DFT results

Pd₃Pt₃Rh(10-11) in #148, 11.4 Å slab
functional: HSE06
calculated band gap: 0.0 eV

Zr2Ta3Ge4 in P21/c
functional: MS-PBEl
calculated band gap: 0.0 eV

O₄PtSn in #12, atomically thin sheet, 3-layer
functional: optB86b-vdW
calculated band gap: 2.1 eV

BSe₂Ta₂ in #166, atomically thin sheet, 3-layer
functional: HSE06+D3(BJ)
calculated band gap: 0.0 eV

Li3SbNi2O6 in C2/m, (010) surface, 8.9 Å film
functional: HSE06
calculated band gap: 3.9 eV

CuAg3Cd2Si2Te8 in C2
functional: HSE06
calculated band gap: 1.1 eV

C₃Ti₂V(100) in #139, 6.0 Å slab
functional: MGGAC
calculated band gap: 0.0 eV

Ba2SeH2 in P-3m1, (10-11) surface, 10.4 Å film
functional: LDA
calculated band gap: 2.0 eV

CKN₅O₂ in #9
functional: DD-RSH-CAM
calculated band gap: 6.6 eV

MgNi4P2 in R-3m, (11-20) surface, 9.4 Å film
functional: HSE12
calculated band gap: 0.0 eV

Y2Rh2Au in P4/mbm
functional: HSE06
calculated band gap: 0.0 eV

CHfNbSn, (10-10) slab, thickness t ≈ 8 Å
functional: r²SCAN
calculated band gap: 0.0 eV

AuBi in #194
functional: PBEsol
calculated band gap: 0.0 eV

Ag₃Al₄Zn₄(100) in #2, 14.1 Å slab
functional: r2SCAN+SOC
calculated band gap: 0.0 eV

BiCaCu in #129
functional: LDA
calculated band gap: 0.0 eV

Ca4Mg2As2BiSb in Cm
functional: PBEsol
calculated band gap: 0.8 eV

Ru₃W in #139
functional: HSE06
calculated band gap: 0.0 eV

CoRuTa in #194
functional: HSE06
calculated band gap: 0.0 eV

ScCr2Ga4 in I4/mmm
functional: HSE06
calculated band gap: 0.0 eV

Hf₃N₆TaTi₂(010) in #12, 14.0 Å slab
functional: HISS
calculated band gap: 0.0 eV

BaMg₅Pt₂(010) in #71, 12.2 Å slab
functional: HSE12s
calculated band gap: 0.0 eV

GeLa₈Si₇ in #8
functional: vdW-DF-C09
calculated band gap: 0.0 eV

PbSi2Ge2O9 in Ama2
functional: r2SCAN0
calculated band gap: 5.7 eV

AuBi₂Pt in #166
functional: r2SCAN+rVV10
calculated band gap: 0.0 eV

MgSc6Cu5 in Cmmm, (010) surface, 13.8 Å film
functional: BEEF-vdW
calculated band gap: 0.0 eV

Ru₂V₃W(010) in #65, 12.7 Å slab
functional: HSEsol
calculated band gap: 0.0 eV

PtSi, (101) film, about 8 Å thick, with Pd for the outermost Pt
functional: HSE06
calculated band gap: 0.0 eV

Ca6SeTe5 in C2/m, (010) surface, 6.6 Å film
functional: PBEsol
calculated band gap: 1.0 eV

CsRbMgCrH6 in P3m1
functional: LDA
remark: doubtful: the gap is so narrow that the bands may be crossed or inverted
calculated band gap: 0.1 eV

Ag₃Te(100) in #139, 10.7 Å slab
functional: HSE06
calculated band gap: 0.0 eV

Ba₄Br₅Sb in #12
functional: HSE12
calculated band gap: 2.6 eV

Co₅TaTi₄(101) in #123, 11.4 Å slab
functional: PBEsol
calculated band gap: 0.0 eV